First-principles data

At the PBEsol level, Ga2ZnCo9 (P4/mmm, no. 123) (-4.5% biaxial strain in the (001) plane, other dimensions held) shows a mean distance to the nearest neighbour of 2.387 Å, a shortest distance from Ga to its first shell of neighbours of 2.387 Å and a longest distance from Ga to its first shell of neighbours of 2.450 Å.
At the PBEsol level, Eu2SiN2O2 (P-3m1, no. 164) (on the lattice of Eu2CN2O2) shows a mean distance to the nearest neighbour of 1.944 Å and a mean distance from the Si site to its 2 nearest neighbours of 1.588 Å.
At the r2SCAN level, W2Au10Zn3Pd (Amm2) (-1.5% biaxial strain in the (001) plane, other dimensions held) shows a mean distance to the nearest neighbour of 2.747 Å, a shortest distance from Au to its first shell of neighbours of 2.731 Å and a longest distance from Au to its first shell of neighbours of 2.982 Å.
According to r2SCAN+D3(BJ), ordered ZrS0.5Se1.25Te0.25 (P3m1, no. 156) (+1.5% biaxial strain in the (0001) plane, other dimensions held) has a mean distance to the nearest neighbour of 2.677 Å, a shortest distance from Se to its first shell of neighbours of 2.670 Å and a longest distance from Se to its first shell of neighbours of 2.718 Å.
According to r2SCAN, ordered CdS0.5Se0.5 (P3m1, no. 156) (+3.38% shear strain between [11-20] and [1-100]) has a mean distance to the nearest neighbour of 2.584 Å, a shortest distance from S to its first shell of neighbours of 2.550 Å and a longest distance from S to its first shell of neighbours of 2.580 Å.
At the r2SCAN level, CuTa (Cmme, no. 67) (on the lattice of TaAu) shows a mean distance to the nearest neighbour of 2.822 Å and a mean distance from the Cu site to its 12 nearest neighbours of 2.887 Å.
At the r2SCAN level, Ru2V3 (P4/mmm, no. 123) (+2% biaxial strain in the (110) plane, other dimensions held) shows a mean distance to the nearest neighbour of 2.578 Å, a shortest distance from V to its first shell of neighbours of 2.566 Å and a longest distance from V to its first shell of neighbours of 3.084 Å.
According to r2SCAN, C54 titanium disilicide (Fddd, no. 70) (+1.5% shear strain between [100] and [001]) has a mean distance to the nearest neighbour of 2.526 Å, a shortest distance from Ti to its first shell of neighbours of 2.539 Å and a longest distance from Ti to its first shell of neighbours of 2.781 Å.